compound, system, method, remark, result
C on O's site with added H near the interface of amorphous Al2O3 on amorphous InGa3Zn2O8, 1.0 Å into the amorphous InGa3Zn2O8 from interface 1, hybrid DFT (HSE06), one site in one model; one charge is only metastable; the glass itself may hold the carrier; the passivant doesn't stay bonded at the defect; includes a wider rearrangement of the stack; an unsure charge correction; its depth differs with its charge; this method missed its lab check, transition level above valence band of amorphous InGa3Zn2O8 (+7/-1) 2.89 eV
In replacing Hf near the interface of an amorphous HfO2 layer on amorphous InGa3Zn2O8, "distance to interface 1 = 0.4 Å, in a-HfO2, O coordination number 6", DFT (r2SCAN), one site in one model; involves a charge at which the stack's own anions bond to each other; not converged with the cell's size; the same calculation in HSE06 missed its lab check, transition level above valence band of amorphous InGa3Zn2O8 (+1/-1) 0.85 eV